Calculated properties

According to r²SCAN+rVV10, the band of the O-H stretch of hydrogen-bonded OH bonded to Si (the highest in wavenumber of 3 such; one mode per cell) at the reacting site before the step O-H* + SiMe3Cl → O-SiMe3* + HCl on amorphous SiO₂ surface with 4.1 OH groups per nm² (lateral cell size 1.5 nm²) (remark: not checked against measurements; one small patch, and a learned potential made the glass) has an IR band intensity per simulation cell (electric field along the surface normal) of 4.9 km/mol. According to DFT-PBEsol, the band of the scissor of SiH2 bonded to C and Ge (one mode per cell) at the reacting site after the step SiH3CH3(g) → SiH2CH3* + H* (at neighbouring atoms of two dimers in one row (bare Ge and bare Ge)) on adsorbate-free Si(001)-(2x1) (lateral cell size 2.4 nm²) (remark: not checked against measurements; the product may have lower forms; rough, from few k-points) has an IR intensity per cell summed over both in-plane directions of 55 km/mol.